First-principles data

r2SCAN+rVV10 gives Ta4BeAl (space group I422) a net magnetic moment μ of 0.00 Bohr magnetons per atom.

r2SCAN+rVV10 predicts that V5As3 (space group Pnma) has a net magnetic moment μ of 0.25 Bohr magnetons per atom.